First-principles data

r²SCAN predicts that the (10-1) surface of Na3GaF6 in P21/c (ending in F over F, from the bulk band edges) has an ionization potential (IP) of 8.87 eV. r2SCAN+rVV10 with HSE06 band edges gives interstitial H in Ag2ZnSiTe4 in I-4 (in the growth that favours it most) a defect formation energy at the valence band maximum (q = +1) of 1.18 eV and a defect formation energy at the valence band maximum (q = -1) of 2.23 eV. HSE gives the (001) surface of Sr2ZnBiP in P21/m (ending in Sr over Bi, from the bulk band edges) an ionization potential (IP) of 2.40 eV. HSE predicts that a delafossite silver aluminate(11-20) slab in R-3m (AgAlO2 termination above AgAlO2, from the bulk band edges) has an ionization potential (IP) of 5.84 eV.